First-principles data

Within LAK on r2SCAN geometries, an O atom (bonded to 1 In, 1 Ga and 2 Zn; 3.85 Å from the defect) at interstitial H (charge -1; as H on metal; nearest metals Ga at 1.8 Å, Zn at 1.8 Å, Zn at 2.0 Å, Ga at 2.7 Å and In at 3.5 Å) in melt-quenched amorphous InGaZnO₄ (quench rate 270 K/ps) (remark: such values missed their lab check; a learned potential made the glass; usually not the lowest form at this charge) is found to have an electric quadrupole coupling constant C_Q of the O-17 nucleus of -1.75 MHz.